DFT results

Formula; Symmetry; Case; Theory; Remark; Result; lab value
CuHg2AlSe2S2; Fmm2; -; PBEsol; -; E_f -0.44 eV/atom; -
Mo2 Nb1 Se2 Te4; #187; -; r2SCAN+rVV10; -; E_f -0.52 eV/atom; -
Al2CO; I-42d; -; HSE06; -; "a-axis lattice constant 4.406 Å; c lattice constant 9.177 Å; ρ_calc 3.056 g/cm³; mean NN distance 1.922 Å"; Al2CO (wurtzite type, P63mc): density 3.09 g/cm³ (X-ray density, x-ray diffraction)
Mg2In2Se3Te2; P-3m1; -; PBEsol+D3; doubtful; average electron effective mass 0.10 m_0; -
ordered Hf1.5Zr0.5Rh; #123; -; PBEsol; -; "single-crystal elastic constant C33 192.2 GPa; single-crystal elastic constant C44 66.45 GPa; ħω_p (directional average) 4.224 eV; basal-plane Drude plasma energy ħω_p 4.695 eV; free-carrier plasma energy in the c direction 3.074 eV; product of resistivity and electron mean free path, averaged over directions 12.14 10⁻¹⁶ Ω m²"; -
Ba1 In1 Ir1 Ti1; #216; -; PET-OMat-S (machine-learned potential); doubtful: the cell is unstable against strain in DFT; "single-crystal elastic constant C11 93.59 GPa; single-crystal elastic constant C12 73.65 GPa; single-crystal elastic constant C44 -163.2 GPa"; -
Bi1 Te2; #12; -; r2SCAN+D3(BJ); without LO-TO splitting; highest optical phonon frequency at Γ 177 1/cm; -
Au9 Li1 Pd2; #164; -; HISS; -; mean atomic volume 16.7 A^3/atom; -
Hf2 N3 Y1; #164; ε_[0001] = +1%, uniaxial; r²SCAN; -; "a-axis lattice constant 3.255 Å; c lattice constant 8.166 Å; ρ_calc 10.81 g/cm³; mean NN distance 2.282 Å; shortest Hf nearest-neighbour distance 2.241 Å; maximum first-shell bond length around hafnium 2.299 Å"; -
Ba1 Mg2 O3; #71; -2.25% biaxial strain parallel to (010); MACE-MPA-0 (machine-learned potential); -; "strain-induced change in total energy 7.563 meV atom⁻¹; avg. in-plane stress (+ = tension) -4.233 GPa"; -
Ca2RhNi2; Immm; -; r²SCAN; -; "a-axis lattice constant 4.300 Å; b-axis lattice constant 4.854 Å; c lattice constant 8.775 Å; ρ_calc 5.447 g/cm³; mean NN distance 2.631 Å"; -
As1 Ga2 P3 Si1 Zn1; #8; -; HSE06; -; "ρ_calc 4.089 g/cm³; mean NN distance 2.312 Å; a-axis lattice constant 7.766 Å; b-axis lattice constant 7.761 Å; c lattice constant 6.638 Å; lattice angle β of the conventional cell 125.6 deg"; -
L12 ZrRh3; Pm-3m; -; HSE03; -; calculated VBM–CBM gap 0.00 eV; -
In2 S2 Se2 Zn1; #1; at 2 GPa; r²SCAN; without LO-TO splitting; highest optical phonon frequency at Γ 325 1/cm; -
Al1 Ga2 N4 Y1; #82; -; GAM; -; average electron effective mass 0.26 m_0; -
Ag1 Cd1 K1 S1 Se1; #2; -; optB88-vdW; doubtful: the cell and its end members may not have kept one structure; KAgCdSe2–KAgCdS2 mixing energy (P2/c endmembers as reference) -0.83 meV atom⁻¹; -